Calculated properties

When the reaction Mo(cht)(CO)3 → Mo(cht)(CO)2* + CO (Mo(cht)(CO)3 = tricarbonyl(cycloheptatriene)molybdenum) at a full inhibitor layer of bis(dimethylamino)dimethylsilane (bound by SiMe2(NMe2)2 + H* → SiC4H12N* + C2H7N; 2.1 per nm²), less one molecule per cell, on amorphous SiO₂ film surface with an areal OH density of 4.1/nm² (10 Pa gas pressure, 1.45 nm² cell) is calculated with transition-state theory on HSE06-D3(BJ)//r2SCAN+rVV10 (remark: not checked against measurements; one patch of a glass that a learned potential made; the reference layer relaxed to a lower form; the separated products may be too high; the slab has a lower form; with estimated vibrations), the Arrhenius activation energy of desorption of the gaseous product (250 °C) is 0.52 eV and the log10 of the rate constant of desorption of the gaseous product in s⁻¹ (250 °C) is 8.6.